HSE06 gives tetragonal ordered Hg0.5Zn0.5SnP2 in I-4 a theoretical lowest direct band-gap energy E_dir of 1.053 eV and a direction-averaged hole mass mh (harmonic mean) of 0.154 m_0.